Calculated properties

r2SCAN predicts that Nb2Fe5SiB2 (space group P4/mbm) has an interband imaginary permittivity ε″ at 0.5 eV of 12, an interband imaginary permittivity ε″ at 0.75 eV of 13, an interband imaginary permittivity ε″ at 1 eV of 24, an interband imaginary permittivity ε″ at 1.25 eV of 23, an interband imaginary permittivity ε″ at 1.5 eV of 26 and an interband imaginary permittivity ε″ at 2 eV of 27.
r²SCAN+rVV10 predicts that C14H13N3OS (space group P-1) has an energy separation ΔE to the next valence band of 0.17 eV.